[HSE06] V_O filled by one H in low-density amorphous InGaZnO4 (mass density 5.24 g/cm³), site-averaged (5 sites) with 2 Ga + 1 Zn in the surrounding shell (remark: a learned potential made the glass; not checked against measurements; the RPA puts such levels lower in energy; some of its traps are shallow in r2SCAN, and may ionise in a larger cell): transition level below conduction band (+1/-1) = -0.56 eV, transition level below conduction band (+1/-1, after any downhill hop at each charge) = -0.69 eV